gaseous ZnH(tBu)
functional: PBE0-D3(BJ)
dipole moment: 0.41 D
HOMO energy: -6.60 eV
calculated HOMO-LUMO gap: 6.14 eV
zero-point energy: 332.1 kJ/mol
standard entropy at 298 K: 343 J/(mol K)
harmonic wavenumber of the strongest infrared band: 1911 cm-1

otherwise H-covered Si(001)-2×1, reaction SiH3* + H* → SiH2* + H2(g) (elimination from an adsorbed fragment; the group's H leaves with the other site's H, and its Si atom bonds to that site) at neighbouring atoms of two dimers in one row (Ge-SiH3 and Ge-H), 2.36 nm² cell
functional: HSE06-D3(BJ)//r2SCAN+rVV10
remark: not checked against measurements
activation barrier: 2.48 eV
reverse barrier (from the adsorbed products): 1.46 eV

OsAl (space group Pm-3m), interstitial N, under 1 bar each of NH3 and H2, if no compound forms
functional: PBEsol on rescaled r2SCAN geometries
remark: not checked against measurements
log10 of the solubility in N atoms per host atom (100 °C): -23.5
log10 of the solubility in N atoms per host atom (400 °C): -12.4
log10 of the solubility in N atoms per host atom (800 °C): -7.1

clean Si0.75Ge0.25(001)-2×1, strained to the lattice of Si (−1.0%), reaction GeH4(g) → GeH3* + H* (dissociative adsorption) at the two atoms of one dimer (bare Si and bare Si), 2.36 nm² cell
functional: transition-state theory on r2SCAN+rVV10
remark: this method missed its lab check on barriers; one random arrangement of the alloy
log10 of the rate constant of crossing the barrier in s⁻¹ (from the adsorbed state, 800 °C): 10.6
log10 of the rate constant of crossing the barrier in s⁻¹ (from the adsorbed state, 1000 °C): 10.8

Al-terminated θ-CuAl2(001) with one adsorbed N atom per cell, 144 Å² surface cell
functional: PBEsol + Boltzmann transport
remark: the same calculation in r2SCAN missed its lab check on pure metals
diffuseness 1 - p of electron scattering (share of drift momentum lost, 0 if specular): 0.341
added resistivity times thickness per surface of a thick film: 6.47 μΩ cm nm
diffuse-scattering cross-section per defect: 24.3 Å²
rise in resistivity times thickness over the clean surface's, scaled to one defect per nm²: 4.61 μΩ cm nm

benzaldehyde adsorbed on hydroxylated α-Al2O3(0001), with 15.3 bridging OH per nm², molecular adsorption, coverage 0.73 nm⁻²
functional: rev-vdW-DF2//r2SCAN+rVV10
remark: not checked against measurements
adsorption energy (negative if bound): -0.75 eV

dehydrated a-SiO2 (1.4 free OH nm⁻², strained and exposed Si), tetrakis(dimethylamido)hafnium adsorbed on a full inhibitor layer of butanethiol (bound by BuSH → C4H9S* + H*; 0.7 per nm²), A = 1.45 nm², P = 10 Pa
functional: transition-state theory on optB88-vdW//r2SCAN+rVV10
remark: not checked against measurements; one patch of a glass that a learned potential made; the slab has a lower form; with estimated vibrations
log10 of the equilibrium fractional coverage by the intact molecule, ignoring reactions (250 °C): -0.7

GaF3(01-12) surface with one added formula unit of GaF3, reaction Ga* + 3 F* + 3 Al(CH3)3(g) → Ga(CH3)3(g) + 3 AlF(CH3)2(g) at the added Ga atom (originally bonded to 6 F), lateral cell area of 2.01 nm²
functional: rev-vdW-DF2//r2SCAN+rVV10
remark: r2SCAN+rVV10 missed its lab check on which materials etch
overall reaction energy per atom removed: -1.31 eV

amorphous In-Ga-Zn oxide (In:Ga:Zn = 1:3:2), O atom (bonded to 2 Ga and 1 Zn; 2.50 Å from the defect) at an O vacancy holding one H (charge -1; as H on metal; the missing O was bonded to 2 In, 1 Ga and 1 Zn; nearest metals In at 2.0 Å, In at 2.2 Å, Ga at 2.2 Å, Zn at 2.3 Å and Ga at 3.5 Å)
functional: DFT (r2SCAN)
remark: not checked against measurements; a learned potential made the glass; metals trap two of the electrons, and in HSE06 such forms are almost never as stable as charge +1; without the cell's charged background, about 0.2 eV higher per unit of positive charge; with the core hole its sign may differ
initial-state O 1s binding-energy shift (relative to its element's mean in the defect-free film): -0.15 eV
initial-state O 1s binding-energy shift (relative to the same atom without the defect): 0.17 eV

BP (space group F-43m), perfect screw dislocation, Burgers vector 1/2⟨110⟩, line along ⟨110⟩, core structure: glide set, reconstructed with a double period, dipole array with cores 16 Å apart
functional: dielectric-dependent r2SCAN hybrid on r2SCAN geometries
remark: the same calculation in r2SCAN missed its lab check; the lowest core is split in two, so its energy depends on the cell
core energy above that of the lowest structure in r2SCAN: 0.100 eV/Å

N5 Nb4 (space group I4/m), structure optimized with r2SCAN
functional: r2SCAN + spin-orbit coupling + Boltzmann transport with a constant mean free path
remark: not checked against measurements
transverse orbital magnetoresistance Δρ/ρ (averaged over three axes, with field times mean free path at 100 T nm): 0.79 %
transverse orbital magnetoresistance Δρ/ρ (averaged over three axes, with field times mean free path at 1000 T nm): 28 %
longitudinal orbital magnetoresistance Δρ/ρ (averaged over three axes, with field times mean free path at 100 T nm): 0.15 %
longitudinal orbital magnetoresistance Δρ/ρ (averaged over three axes, with field times mean free path at 1000 T nm): 4.7 %

initially bare Al(111), after adsorbing 7.3 Br per nm², 0.83 nm² cell
functional: RPBE//r2SCAN+rVV10
remark: a rebuilt layer, which a real surface needn't reach; r2SCAN+rVV10 missed its lab check on level shifts
work function: 5.50 eV
change in work function from the unmodified surface: 1.49 eV

gaseous Al(MeCp)Me2, name: dimethyl(methylcyclopentadienyl)aluminium
functional: PBE0-D3(BJ)//ωB97X-D3(BJ)
remark: not checked against measurements; the ion is at best metastable
adiabatic electron affinity (the anion is rearranged): 0.05 eV
anion vertical detachment energy (the anion is rearranged): 1.12 eV

the gas-phase dissociation CoS2⁻ → CoS + S⁻
functional: ωB97M-V//ωB97X-D3(BJ)
remark: not checked against measurements; a ground state's spin is unsure
dissociation energy at 0 K: 3.77 eV

Si–O bond cleavage in Si(OH)2F-OSiH3 (SiO2 cluster model) by HF with HCl in aqueous solution, 3 more waters included explicitly, 1 mol dm⁻³ etchant with its components already associated, proceeds associatively
functional: ωB97M-V/C-PCM//B3LYP-D4
remark: this method missed its lab check; the change with temperature is unreliable
log10 of the Eyring rate per bond in s⁻¹ (80 °C, 1 mol/L of preassociated etchant): 3.7

missing oxygen atom in amorphous In-Ga-Zn oxide with In, Ga and Zn in the atomic ratio 10:1:1, O site coordinated to 4 In, mean of 7 sites
functional: hybrid DFT (HSE06)
remark: a learned potential made the glass; probably too shallow; leaves out levels buried in the valence band; some of its traps are shallow in r2SCAN, and may ionise in a larger cell
filled Kohn-Sham defect level relative to the conduction band minimum (charge 0): -0.82 eV